r2SCAN-D4//PBE0-D3(BJ) predicts that the gas-phase reaction SnMe3(iPr-amd) → SnMe3 + iPr-amd (iPr-amd: N,N'-diisopropylacetamidinato) (remark: not checked against measurements) has a bond dissociation enthalpy at 298 K of 278.9 kJ mol⁻¹.
r2SCAN gives the fluorine-containing Σ = 7 (321)[-111] symmetrical tilt boundary in face-centred cubic Rh (occupying Rh lattice sites, 1.23 solutes per nm²) a minimum F-Rh distance of 2.27 Å, a F solute Bader net charge of -0.69 e and an expansion normal to the boundary relative to the clean boundary of -0.01 Å.
HSE06 on r2SCAN geometries gives an In atom (neighbours O at 2.05, 2.09, 2.12, 2.21 and 2.36 Å; nearest metal Ga at 3.34 Å; 2.26 Å from the defect) at an O vacancy (charge +1; the missing O was bonded to 3 In; nearest metals In at 1.9 Å, In at 2.2 Å, In at 2.3 Å, Ga at 3.0 Å and Zn at 3.1 Å) in In-Ga-Zn oxide (amorphous, 4:2:3 metal atomic ratio) (remark: not checked against measurements; a learned potential made the glass; it may ionize in a larger cell; this method's Ga and In couplings were 30 to 70% too small in two measured radicals; the isotropic part lacks core polarization; this form is never the stable one in HSE06) an a_iso(¹¹⁵In) of 343 MHz, a principal value of A(¹¹⁵In) with the smallest magnitude of 327 MHz, a second-strongest principal hyperfine coupling to the indium-115 nucleus of 329 MHz and a principal ¹¹⁵In hyperfine coupling constant of greatest magnitude of 374 MHz.
r2SCAN predicts that the complex formed by interstitial Na and a substitutional Pt atom in diamond cubic Si [Fd-3m] (total magnetic moment 1 μB for q = 0 and 0 μB for q = -1) (remark: the spin is unsure; such energies were too low in their lab check) has a vertical defect-to-conduction-band transition energy, initial charge -1 of 0.19 eV and a vertical transition energy for radiative hole capture, initial charge state -1 of 0.59 eV.